compound; space group; case; theory; remark; effective mass of electrons [m_0]
PbScPCl2; P-6m2; -; rVV10; -; 0.41
ZrHfSi2O8; Amm2; P = 1.5 GPa; PBE+D3(BJ); -; 0.38
Na2SrSiS4; P-421m; -; r2SCAN meta-GGA; -; 0.37
Ti2SrPbO6; P4/mmm; -; SCAN; doubtful; 0.67
GeSi2; I-4m2; -1% uniaxial strain along [001]; GLLB-SC; -; 0.28
lithium aluminum telluride; R3m; -; rev-vdW-DF2; doubtful: the gap is so narrow that the bands may be inverted; 0.13
ZnMg2O3; P-3m1; +2% (0001) biaxial strain; PBE+D3(BJ); -; 0.29
rock-salt strontium telluride; -; -0.8% (001) biaxial strain; DFT (PBE); doubtful; 0.31
AlGa2InO6; Cm; P = 9 GPa; PW91; -; 0.25
AgCsO; I4/mmm; -; r2SCAN meta-GGA; -; 0.43
Zn3Mg3S5Te; P3m1; -; r2SCAN meta-GGA; -; 0.23
Al4PAs2Sb; Pm; -; PBE+D3(BJ); doubtful; 0.24
InGaAl2N4; P-6m2; at 6 GPa; PBE+D3(BJ)-ATM; -; 0.19
ordered Hf0.25Zr0.75O2; Pmmm; -; r2SCAN meta-GGA; -; 0.90
B1 aluminum nitride; -; P = 1.5 GPa; DFT (PBE); -; 0.41
thortveitite (scandium disilicate); -; +3% (001) biaxial strain; DFT-LDA; -; 2.09
BiSbSe3; C2; -; DFT (PBE); -; 0.28
TiZrBa2O6; P4/mmm; (100) in-plane biaxial strain of +1%, no out-of-plane cell relaxation; DFT (PBEsol); doubtful; 0.68
BiSb3Se4Te2; Pm; -3% (001) biaxial strain; PBE+D3(BJ); doubtful: the gap is so narrow that the bands may be inverted; 0.17
FeNaAsO4; Pnma; -; r2SCAN meta-GGA; not the ground state; 0.41
MoW2O9; Cmmm; -; LDA+U; doubtful; 0.22
MoW3Se4Te4; Pmm2; -1.5% (010) biaxial strain; PBE+D3(BJ); -; 0.51
ZnMgSSe; P3m1; -; DFT (PBEsol); -; 0.17
ordered In0.25Al0.75N; P3m1; P = 4 GPa; PBE+D4; -; 0.28